{"compound": "amorphous phase of InGaZnO4 (270 K/ps quench)", "system": "O atom (bonded to 1 In, 1 Ga and 1 Zn; 3.56 Å from the defect) at interstitial H (charge -1; as a hydroxyl; nearest metals Ga at 2.4 Å, In at 2.6 Å, In at 2.6 Å, Zn at 3.0 Å and Ga at 3.2 Å)", "method": "r²SCAN", "remark": "such values missed their lab check; a learned potential made the glass; it may ionize in a larger cell; metals trap two of the electrons, and in HSE06 such forms are almost never as stable as charge +1; includes a lasting rearrangement of the glass", "nuclear quadrupole coupling constant C_Q of ¹⁷O [MHz]": 4.27, "EFG asymmetry parameter η": 0.52}